DFT results

compound; case; functional; remark; result
m-Hf0.5Zr0.5O2 (011) slab in vacuum (P21/c, 8 cation layers); alternating Hf and Zr planes, -1.5% biaxial strain, clean surfaces; one-shot HSE06 on r2SCAN+rVV10 orbitals and geometries; "not checked against measurements; the k-mesh can miss a band edge"; "ionisation energy (face with the higher vacuum level) 7.85 eV; ionisation energy (face with the lower vacuum level) 7.73 eV; electron affinity (face with the higher vacuum level) 2.37 eV; electron affinity (face with the lower vacuum level) 2.24 eV; calculated band gap (counting any surface states) 5.5 eV"
a free-standing (100) film of 4 cation layers cut from polar orthorhombic (Pca21) HfO2; polar axis c, with 2 × (O replaced by 2 F) on each face per 25 Å² cell; one-shot HSE06 on r2SCAN+rVV10 orbitals and geometries; "not checked against measurements; the k-mesh can miss a band edge"; "ionisation energy (mean of both faces) 10.44 eV; electron affinity (mean of both faces) 3.97 eV; calculated band gap (counting any surface states) 6.5 eV"
T-phase (P42/nmc) ZrO2 (112) film with 8 layers of metal ions and vacuum on both sides; orientation referred to a 3.6 Å × 3.6 Å × 5.2 Å cell, in-plane strain εxx = εyy = +3%, uncovered faces; one-shot HSE06 on r2SCAN+rVV10 orbitals and geometries; "this method missed its lab check; it may have no barrier to the lower form; only metastable; the k-mesh can miss a band edge"; ionisation energy (from the bulk band edge, mean of both faces) 6.80 eV